Calculated properties

| compound | case | method | remark | ¹⁷O quadrupole coupling constant (C_Q) [MHz] |
|---|---|---|---|---|
| amorphous InGaZnO4 | O atom (bonded to 3 In and 1 Ga; 3.37 Å from the defect) at an O vacancy holding one H (charge +1; as H on metal; the missing O was bonded to 3 In and 1 Ga; nearest metals In at 2.1 Å, In at 2.2 Å, Ga at 2.3 Å, In at 2.3 Å and Ga at 3.3 Å) | LAK on r2SCAN geometries | such values missed their lab check; a learned potential made the glass | -1.93 |
| amorphous In-Ga-Zn oxide (In:Ga:Zn = 4:2:3) | O atom (bonded to 1 In, 1 Ga and 1 Zn at 1.83 to 2.12 Å), defect-free, quenched sample 3 | LAK on r2SCAN geometries | such values missed their lab check; a learned potential made the glass | 4.16 |
| amorphous In-Ga-Zn oxide (In:Ga:Zn = 1:3:6) | O atom (bonded to 1 In, 1 Ga and 2 Zn at 1.93 to 2.15 Å), defect-free, quenched sample 4 | r2SCAN with semicore states | such values missed their lab check; a learned potential made the glass | -2.86 |
| amorphous phase of In-Ga-Zn-O with 2:1:2 cation stoichiometry | O atom (bonded to 1 In, 1 Ga and 2 Zn at 1.83 to 2.25 Å), defect-free, quenched sample 3 | r2SCAN with semicore states | such values missed their lab check; a learned potential made the glass | -2.52 |